First-principles data

- Zr2MoN3 [P-3m1]: PET-OMAD-S (machine-learned potential) C44 175.8 GPa, Poisson's ratio from the Hill-averaged bulk and shear moduli 0.364, vL (polycrystal) 6.821 km/s, shear sound speed (polycrystalline) 3.158 km/s, ΘD (elastic) 474.9 K
- BaPt2Se3 [P41212, no. 92], on the lattice of BaPt2S3: DFT-LDA (remark: doubtful) directionally averaged hole effective mass (harmonic mean) 1.943 mₑ